DFT results

When a Ga atom (bonded to 5 O; 3.65 Å from the defect) at interstitial H (charge +1; as a hydroxyl; nearest metals Zn at 2.4 Å, In at 2.6 Å, In at 2.7 Å, In at 2.8 Å and In at 2.8 Å) in a-InGaZnO4 obtained at a quenching rate of 3 K ps⁻¹ is calculated with HSE06 on r2SCAN geometries (remark: such values missed their lab check; a learned potential made the glass), the quadrupole coupling C_Q of ⁷¹Ga is 16.8 MHz.
When B trapped at a vacancy of Al in Ti2AlC (P63/mmc) (B next to 4 Al and 4 Ti) is calculated with DFT-r2SCAN (remark: rough, from a coarse k-mesh), the relaxation volume is -8.4 Å³.
When the gas-phase reaction HfPh(NMe2)3 → Hf(NMe2)3 + Ph is calculated with CCSD(T)//PBE0-D3(BJ) (remark: not checked against measurements), the bond dissociation enthalpy at 298 K is 383.2 kJ/mol.
We ran optB88-vdW//rev-vdW-DF2 on the reaction Hf(N(CH3)2)2N* → Hf(N(CH3)2)N* + N(CH3)2* on Hf/N-terminated HfN(100) (remark: the same calculation in rev-vdW-DF2 missed its lab check; the saddle has no imaginary mode on a rigid slab; the program warned about an electronic state) and found that its activation barrier from the adsorbed reactant is 1.39 eV.
We ran scalar-relativistic PBE0 on the Y–Pt pair (neutral atoms, isolated) (lowest-energy electronic solution found, vs. two non-interacting atoms) (remark: not checked against measurements; lacks spin-orbit coupling, which matters here) and found that its interaction energy (1.1 Å apart) is 145.2 eV, its interaction energy (1.2 Å apart) is 89.12 eV, its interaction energy (1.3 Å apart) is 54.18 eV, its interaction energy (1.4 Å apart) is 32.01 eV, its interaction energy (1.5 Å apart) is 17.88 eV and its interaction energy (1.6 Å apart) is 8.909 eV.
We ran transition-state theory on PBEsol with r2SCAN+rVV10's prefactor on a single Mo adatom on Zn-substituted Cu(111) (Zn in 1/4 of the top layer) (remark: not checked against measurements; the added element's arrangement is assumed) and found that its rate per path of hopping in the easiest direction (25 °C) is 1.5e+08 s⁻¹, its rate per path of hopping in the easiest direction (100 °C) is 9.5e+08 s⁻¹, its rate per path of hopping in the easiest direction (250 °C) is 7.6e+09 s⁻¹ and its rate per path of hopping in the easiest direction (400 °C) is 2.4e+10 s⁻¹.
We ran rev-vdW-DF2//r2SCAN+rVV10 on the reaction O-[C2H6ClSi]* + HfCl4 → O-HfCl3* + [C2H6ClSi]Cl at a full inhibitor layer of dichlorodimethylsilane (bound by SiMe2Cl2 + H* → SiC2H6Cl* + HCl; 2.8 per nm²) on amorphous SiO2 with 4.1 OH/nm² (A = 1.45 nm² per cell) (remark: not checked against measurements; one patch of a glass that a learned potential made; the slab has a lower form) and found that its transition-state energy (relative to the separated reactants) is 1.52 eV, its activation barrier (from the adsorbed state) is 1.89 eV, its reaction energy (from the separated reactants to the adsorbed products) is 0.23 eV and its reaction energy (from the separated reactants to the separated products) is 0.37 eV.
We ran PBE0-D3(BJ)//ωB97X-D3(BJ) on the gas-phase protolysis RhCl(CO)2 + HN(CH3)2 → Rh(N(CH3)2)(CO)2 + HCl (remark: the same calculation in ωB97M-V missed its lab check on transition metals' reaction enthalpies) and found that its reaction enthalpy at 298 K is 63.5 kJ/mol.